{"compound": "hydroxylated monoclinic HfO2(-111), with 2.3 terminal OH and 2.3 bridging OH per nm²", "system": "MoCl5 adsorbed on a full inhibitor layer of aniline (bound by aniline + OH* → C6H6N* + H2O; 4.6 per nm²), 1.31 nm² cell", "method": "transition-state theory on rev-vdW-DF2//r²SCAN+rVV10", "remark": "not checked against measurements; with estimated vibrations", "log10[k_des,mol (s⁻¹)] at 250 °C": 12.6}
{"compound": "pristine (100) surface of TiN", "system": "(1,3-cyclohexadiene)(p-cymene)ruthenium adsorbed on a full inhibitor layer of acetic acid (bound by AcOH → C2H3O2* + ½ H2; 5.6 per nm²), 1.78 nm² surface unit cell", "method": "transition-state theory on optB88-vdW//r²SCAN+rVV10", "remark": "not checked against measurements; with estimated vibrations", "log10[k_des,mol (s⁻¹)] at 150 °C": 10.4, "log10[k_des,mol (s⁻¹)] at 250 °C": 12.0}
{"compound": "clean Ru(0001)", "system": "tricarbonyl(trimethylenemethane)ruthenium adsorbed on a full inhibitor layer of (dimethylamino)trimethylsilane (bound by SiMe3(NMe2) → SiC5H14N* + ½ H2; 1.9 per nm²), 1.57 nm² surface unit cell", "method": "transition-state theory on optB88-vdW//r²SCAN+rVV10", "remark": "not checked against measurements; it binds more strongly between the inhibitors; with estimated vibrations", "log10[k_des,mol (s⁻¹)] at 150 °C": 12.3}
{"compound": "hydrogen-terminated 4H-SiC(0001) surface with one H bonded to each topmost Si", "system": "tricarbonyl(2,3-dimethylbutadiene)ruthenium adsorbed, 0.98 nm² surface unit cell", "method": "transition-state theory on ωB97M-V//r²SCAN+rVV10", "remark": "not checked against measurements; on the hexagonally stacked one of this polytype's two terraces", "log10[k_des,mol (s⁻¹)] at 150 °C": 12.4}